First-principles data

With r2SCAN+rVV10, we obtain for Mg-doped zinc-blende BeO (4.17% of cations replaced) (unstressed, disorder represented by a single Be46Mg2O48 quasirandom cell) an average Bader charge of Be of 1.75 e, an average Bader charge of Mg of 1.72 e and an average Bader charge of O of -1.75 e.